Calculated properties

aqueous [Fe(CH3N5)(OH)(H2O)4]²⁺, octahedral, sextet, ligand bound by 1 ring N, protonated at ring N; ligand, in any protonation state: 5-aminotetrazolate
functional: B3LYP-D4/C-PCM with 12 explicit outer waters
mean bond length from Fe to the ligand's ring N: 2.145 Å
mean bond length from Fe to hydroxide: 1.884 Å
mean bond length from Fe to water: 2.087 Å
number of hydrogen bonds donated to the outer waters: 9
number of hydrogen bonds accepted from the outer waters: 3

[Fe(C6H5N3)(H2O)5]³⁺ in aqueous solution, octahedral, sextet, ligand bound by 1 ring N, protonated at ring N; ligand, in any protonation state: benzotriazole
functional: B3LYP-D4/C-PCM with 12 explicit outer waters
mean bond length from Fe to the ligand's ring N: 2.138 Å
mean bond length from Fe to water: 2.038 Å
number of hydrogen bonds donated to the outer waters: 11
number of hydrogen bonds accepted from the outer waters: 2